Simulation summary

When hydrogenation of the surface acac ligand to Hacac* by CH3OH*, leaving CH3O*, on Ru(0001) (Hacac: acetylacetone (enol), acac: acetylacetonate) is calculated with harmonic transition-state theory on optB88-vdW//rev-vdW-DF2 (remark: the same calculation in rev-vdW-DF2 missed its lab check on barriers), the log10 k_fwd (s⁻¹ per site, unit coverages) at 200 °C is 11.9, the log10 k_fwd (s⁻¹ per site, unit coverages) at 300 °C is 11.9, the log10 k_fwd (s⁻¹ per site, unit coverages) at 400 °C is 11.9 and the common logarithm of the rate constant of the back reaction in s⁻¹ per site, at 300 °C and unit coverages is 11.7.
When the reaction NHNH* → NHN* + H* on Mo(321) is calculated with harmonic transition-state theory on rev-vdW-DF2 (remark: this method missed its lab check on barriers), the decadic logarithm of the forward rate coefficient in s⁻¹ at 200 °C is 3.9, the decadic logarithm of the forward rate coefficient in s⁻¹ at 300 °C is 5.5, the decadic logarithm of the forward rate coefficient in s⁻¹ at 400 °C is 6.7, the common logarithm of the rate constant of the back reaction in s⁻¹ per site, at 300 °C and unit coverages is 0.1 and the log10 of the reaction probability per gas-surface collision at 300 °C is 0.0.